Calculations on CaYIr4 (space group F-43m) with OFR2 yield a DOS near EF (about ±0.2 eV) of 0.882 states/eV per atom.

With r2SCAN meta-GGA, we obtain for tetragonal TiRhAg2Al8 (space group No. 89) a volume of 17.0 Å^3/atom.

With SevenNet-l3i5 (machine-learned potential), we obtain for hexagonal Zr6PtBi2 (space group No. 189) a bulk modulus B0 of 106 GPa.

Calculations on monoclinic MgAl2F8 (space group No. 12) with rVV10 yield a highest Γ-point phonon frequency of the simulation cell of 816.2 cm-1.

With PET-MAD-S 1.6+D3(BJ) (machine-learned potential), we obtain for tetragonal RbAgCdTe2 (space group No. 119) a formation energy of -0.70 eV atom⁻¹.

Calculations on Ir2Au (space group Fd-3m) (on the lattice of Ni2Au) with r2SCAN meta-GGA yield a ⟨dNN⟩ of 2.511 Å and a ⟨d⟩ from the Ir site to its 6 NNs of 2.374 Å.

With TM, we obtain for cubic Ca2CuSi (space group No. 225) a formation energy of -0.19 eV atom⁻¹.

With WC, we obtain for Au3Cu5 (space group Cmmm) (at 12 GPa) a DOS near EF (about ±0.2 eV) of 0.277 states/eV per atom.

With r2SCAN+D3(BJ), we obtain for tetragonal lutetium orthoniobate (space group No. 125) a formation energy of -3.45 eV atom⁻¹.

Calculations on Cu5In (space group C2/m) with PET-MAD-S 1.6 (machine-learned potential) yield a volume of 13.1 Å^3/atom.

With DFT (PBEsol), we obtain for In4Ga2P5As (space group P3m1) a C44 of 31.22 GPa, a polycrystalline Poisson's ratio ν (Hill average) of 0.281, a Vickers hardness (empirical model) of 5.255 GPa, a polycrystalline longitudinal sound velocity of 4.899 km/s, a transverse wave speed cT in a polycrystalline solid of 2.702 km/s and a θD from the mean sound velocity of 310.6 K.

With WC, we obtain for MgLaRh4 (space group F-43m) a DOS near EF (about ±0.2 eV) of 0.968 states/eV per atom.

Calculations on orthorhombic ordered Mg0.2Cd0.4Zn0.4Se (space group No. 44) with PET-OMat-S (machine-learned potential) yield a volume of 26.7 Å^3/atom.

With PET-OMat-S (machine-learned potential), we obtain for rhombohedral Sr2Au3Si (space group No. 166) a volume of 22.8 Å^3/atom.

Calculations on orthorhombic Al2PAsO8 (space group No. 65) (under +3.6% shear between [001] and [100]) with DFT (PBEsol) yield a lowest q = 0 optical phonon frequency ν_opt (minus sign if imaginary) of 175.1 cm-1.

Calculations on orthorhombic Sc2HfN (space group No. 71) (biaxial ε∥ = +1.2%, (001) plane) with PET-OMat-S (machine-learned potential) yield an E_strain of 4.206 meV atom⁻¹ and an average in-plane stress (tensile positive) of 3.047 GPa.

With MS0, we obtain for tetragonal Sc2NiTl (space group No. 123) a formation energy of -0.47 eV atom⁻¹.

With DFT-LDA, we obtain for Ga4AlN4As (space group I-4m2) (at 10 GPa) a volume of 12.1 Å^3/atom.

Calculations on rhombohedral ordered Ba3Mo0.5W0.5O6 (space group No. 148) with DFT (PBEsol) yield a volume of 18.0 Å^3/atom.

Calculations on coesite (silicon dioxide) (space group No. 15) (biaxial ε∥ = -1%, (010) plane) with DFT (PBEsol) yield a lowest q = 0 optical phonon frequency ν_opt (minus sign if imaginary) of 80.97 cm-1, an orientationally averaged electronic relative permittivity εr,∞ of 2.697 and a direction-averaged n(0) of 1.642. Experimentally, unstrained SiO2 (coesite, C2/c) has a refractive index of 1.6 (at 589 nm). Experimentally, unstrained SiO2 (α-quartz, P3121) has an electronic permittivity of 2.4.

With r2SCAN meta-GGA, we obtain for rhombohedral ordered Sn0.6Si0.3Ge0.1 (space group No. 160) (+1% [11-20] uniaxial strain) a volume of 29.2 Å^3/atom.

With DFT (PBEsol), we obtain for tetragonal Y3In2Al (space group No. 123) (remark: doubtful) a ħω_p,c of 2.381 eV.

With mBEEF, we obtain for monoclinic BeCdSe2 (space group No. 8) an electron band mass of 0.19 m0.

Calculations on monoclinic Ca6Si2SO (space group No. 12) with MACE-MPA-0 (machine-learned potential) yield a bulk modulus B0 of 46 GPa.